CaNbO4 [P21/c] by HSE06 with spin-orbit coupling => excess of the least direct gap over the band gap by HSE06 with spin-orbit coupling 0.00 eV, narrowing of HSE06's band gap by spin-orbit coupling 0.01 eV
(20-21) hexagonal ZrTi2 surface [P6/mmm] by r2SCAN => surface energy 1.85 J/m2
tetragonal AgCuI2 [I-42d] by r2SCAN+rVV10 => net magnetic moment 0.00 μB/atom
tetragonal Re2Be [I4/mcm] by revTPSS => volume 11.9 Å³/atom
tetragonal Mn12Ge4N3 [P4/m] by r2SCAN => bulk modulus 84 GPa
orthorhombic Mg5In3 [Fmmm] by r2SCAN => net magnetic moment 0.00 μB/atom
CuSbSe [Pnma], (201) surface by r2SCAN+rVV10 => work function 4.57 eV
monoclinic TlV4O8 [Cm] by r2SCAN+U => density 6.01 g/cm³, energy above competing phases 2 meV/atom